Calculated properties

NiCoIrSi6 [Imm2]
functional: r²SCAN+rVV10
calculated band gap: 0.00 eV

Fe3CoNi2 (0 1 0) [C2/m], 5.4 Å film
functional: GGA-PBE
surface energy: 2.34 J/m²

double perovskite Ba2CaOsO6 (1 1 0), 6.0 Å film
functional: GGA-PBE
calculated band gap: 0.16 eV

C14 Laves phase ZrRe2 (10-10), 13.7 Å film
functional: GGA-PBE
density of states within about 0.2 eV of the Fermi level: 0.849 states/eV per atom

L10 TiGa [P4/mmm]
functional: GGA-PBEsol
volume: 15.1 Å³ per atom

Hf3SSe4Te [P3m1], neutral Se vacancy (site 2 of 4), 36-atom cell
functional: r²SCAN+D3(BJ)-ATM+SOC
density of states within about 0.4 eV of the Fermi level: 0.255 states/eV per atom

B2O3 [R-3c], freestanding sheet, 1 layer
functional: MACE-MPA-0 (machine-learned potential)
remark: doubtful: it includes the strain energy of another functional's geometry
formation energy: -2.50 eV per atom

Y2Sc3N5 [C2/m], neutral Y-on-Sc antisite (site 2 of 2), 30-atom cell, from the pure elements
functional: GGA-PBEsol
formation energy: 0.54 eV

Sr2TiMnO6 [Fm-3m], F atom occupying an O lattice site (FO), 1 in 24
functional: LDA
remark: not the ground state
net spin moment of the cell: 11 μB
largest spin moment on one atom: 2.387 μB

ZrNbN2 (11-20) [P-6m2], 7.6 Å film
functional: GGA-PBEsol
mean distance to the nearest neighbour: 2.115 Å
distance between the film's outermost nuclei: 6.118 Å
shortest distance between two atoms: 2.014 Å

CoNiSi2 [Pmm2]
functional: PET-OMat-S (machine-learned potential)
formation energy: -0.45 eV per atom

GeSi5N8 [Pm], neutral Si monovacancy (VSi) (site 3 of 5), 28-atom cell
functional: r²SCAN0
remark: doubtful: the moment doesn't fit the electron count, so bands are partly filled on this k-mesh
calculated widest gap near the Fermi level: 3.825 eV
calculated gap between filled and empty levels: 0.000 eV
net spin moment of the cell: 3 μB
largest spin moment on one atom: 0.842 μB